Relaxed structures from a DFT study of a free-standing (111) film of 5 cation layers cut from polar orthorhombic (Pca21) Hf0.5Zr0.5O2; polar axis c, Hf and Zr in alternate planes, with 1 × (O replaced by N on the positive face and O replaced by F on the negative face) per 45 Å² cell

They can include metastable forms, forms that only their symmetry keeps from distorting, and reference structures, such as a clean host or a free molecule. Many lattices were held, and may come from another functional. Learned potentials proposed many of the starting structures, and made any amorphous part.

A film (1 F, 10 Hf, 1 N, 38 O and 10 Zr atoms), relaxed in r2SCAN+rVV10:
60
Lattice="7.1419 0 0 3.5415 6.3552 0 0 0 27.9" pbc="T T F"
O 0.948 0.082 6.982
O 8.683 5.753 7.014
O 3.645 2.485 7.127
O 6.839 2.596 7.585
Zr 3.434 4.882 7.798
Hf 5.188 1.332 7.912
Zr 1.838 1.658 7.897
Hf 7.297 4.575 8.16
O 3.395 0.274 8.608
N 9.03 3.686 8.74
O 5.162 4.484 8.825
O 6.416 0.085 9.156
O 4.669 2.044 9.831
O 1.574 1.372 9.956
O 7.221 4.64 10.286
Zr 3.48 0.463 10.725
Hf 8.822 3.342 10.849
Zr 5.329 3.712 10.796
Hf 7.168 0.256 11.028
O 3.354 4.518 11.052
O 6.962 2.312 11.506
O 5.439 5.782 11.692
O 5.177 0.214 11.81
O 2.885 2.053 12.042
O 8.19 4.09 12.823
O 5.153 3.45 12.918
O 7.249 0.301 13.246
Zr 7.032 2.49 13.649
Hf 5.226 5.373 13.829
Zr 8.907 5.729 13.763
Hf 3.588 2.275 13.946
O 3.359 0.174 13.965
O 3.371 4.321 14.472
O 5.435 1.462 14.633
O 1.597 2.208 14.729
O 6.436 4.082 15.008
O 4.638 6.065 15.774
O 8.728 5.495 15.882
O 3.653 2.322 16.187
Zr 3.444 4.504 16.594
Zr 1.788 1.373 16.697
Hf 5.223 1.068 16.824
O 6.922 2.187 16.896
Hf 7.141 4.315 16.881
O 6.928 6.33 17.437
O 8.979 3.485 17.557
O 5.166 4.173 17.678
O 10.032 6.098 17.967
O 1.594 1.19 18.779
O 4.598 1.766 18.75
O 7.226 4.372 19.145
Zr 3.465 0.129 19.636
Hf 8.723 3.02 19.621
Zr 5.312 3.496 19.624
Hf 7.022 0.018 19.863
O 3.287 4.109 19.899
O 6.907 2.141 20.357
O 5.274 5.533 20.416
O 8.708 6.178 20.6
F 2.754 1.75 20.918

A film (1 F, 10 Hf, 1 N, 38 O and 10 Zr atoms), relaxed in r2SCAN+rVV10:
60
Lattice="7.1419 0 0 3.5415 6.3552 0 0 0 28" pbc="T T F"
O 4.619 6.316 7.003
O 8.727 5.715 7.121
O 3.565 2.582 7.273
N 6.91 2.592 7.658
Zr 3.476 4.893 7.815
Zr 1.712 1.658 7.927
Hf 5.193 1.386 7.997
Hf 7.278 4.575 8.238
O 3.383 0.273 8.684
O 9.06 3.748 8.895
O 5.145 4.53 8.956
O 6.462 0.089 9.2
O 4.671 2.048 9.918
O 1.577 1.433 10.022
O 7.243 4.62 10.361
Zr 3.471 0.463 10.765
Zr 5.344 3.71 10.873
Hf 8.829 3.346 10.987
Hf 7.167 0.257 11.082
O 3.351 4.514 11.136
O 6.964 2.302 11.605
O 5.438 5.79 11.754
O 5.176 0.195 11.866
O 2.883 2.047 12.13
O 8.196 4.076 12.908
O 5.153 3.452 12.998
O 7.246 0.295 13.324
Zr 7.025 2.478 13.739
Zr 8.909 5.733 13.832
Hf 5.224 5.374 13.901
O 3.362 0.167 14.04
Hf 3.587 2.272 14.028
O 3.368 4.318 14.549
O 5.432 1.455 14.711
O 1.597 2.201 14.809
O 6.433 4.079 15.087
O 4.639 6.061 15.852
O 8.728 5.492 15.958
O 3.653 2.318 16.267
Zr 3.443 4.501 16.669
Zr 1.787 1.368 16.777
Hf 5.221 1.061 16.906
O 6.92 2.182 16.971
Hf 7.139 4.312 16.957
O 6.927 6.326 17.517
O 8.977 3.481 17.635
O 5.165 4.169 17.757
O 10.031 6.094 18.045
O 4.597 1.76 18.83
O 1.592 1.186 18.858
O 7.224 4.368 19.224
Zr 3.463 0.125 19.717
Hf 8.721 3.017 19.699
Zr 5.31 3.492 19.702
Hf 7.021 0.015 19.943
O 3.286 4.105 19.978
O 6.905 2.137 20.436
O 5.273 5.529 20.496
O 8.707 6.174 20.68
F 2.752 1.746 20.997

A film (1 F, 10 Hf, 1 N, 38 O and 10 Zr atoms), relaxed in r2SCAN+rVV10:
60
Lattice="7.1419 0 0 3.5415 6.3552 0 0 0 28.1" pbc="T T F"
O 4.66 6.328 7.006
O 8.625 5.73 7.176
O 3.472 2.347 7.305
O 6.866 2.593 7.698
Zr 1.735 1.565 8.042
Zr 3.422 5.059 7.981
Hf 5.117 1.336 8.105
Hf 7.236 4.575 8.309
O 3.357 0.228 8.819
O 8.994 3.698 8.908
O 5.185 4.411 8.941
N 6.531 0.181 9.23
O 4.602 2.062 10.016
O 1.634 1.455 10.152
O 7.24 4.607 10.428
Zr 3.483 0.462 10.912
Zr 5.336 3.708 10.955
Hf 8.838 3.351 11.065
Hf 7.172 0.277 11.151
O 3.36 4.508 11.171
O 6.957 2.315 11.684
O 5.439 5.771 11.836
O 5.194 0.206 11.976
O 2.877 2.056 12.251
O 8.21 4.082 12.99
O 5.154 3.451 13.085
O 7.262 0.3 13.435
Zr 7.036 2.48 13.824
Zr 8.926 5.736 13.935
Hf 5.232 5.373 13.995
O 3.371 0.165 14.125
Hf 3.596 2.276 14.134
O 3.378 4.321 14.648
O 5.442 1.459 14.809
O 1.601 2.211 14.913
O 6.444 4.077 15.178
O 4.655 6.058 15.951
O 8.736 5.495 16.055
O 3.659 2.318 16.367
Zr 3.451 4.503 16.77
Zr 1.792 1.369 16.874
Hf 5.229 1.063 17.005
O 6.927 2.184 17.075
Hf 7.146 4.312 17.051
O 6.936 6.325 17.614
O 8.984 3.484 17.732
O 5.174 4.169 17.852
O 10.042 6.096 18.142
O 4.606 1.761 18.928
O 1.602 1.188 18.955
O 7.232 4.369 19.322
Zr 3.471 0.125 19.813
Hf 8.73 3.018 19.796
Zr 5.32 3.493 19.798
Hf 7.03 0.016 20.04
O 3.295 4.105 20.072
O 6.914 2.137 20.531
O 5.281 5.53 20.593
O 8.716 6.173 20.775
F 2.761 1.748 21.094
